{"compound": "Zn3Sn2SiO9", "space_group": "C2", "method": "HSE", "E_mix (ref. ZnSiO3 and ZnSnO3, both Amm2) [meV atom⁻¹]": -7.391}